{"formula": "Pu5Nb2O12", "sg": "C2/m", "xc": "DFT-r2SCAN", "specific capacity for lithium down to 0.05 V [mAh/g]": 402, "volumetric change when discharged against lithium to a 0.05 V cut-off [%]": 64}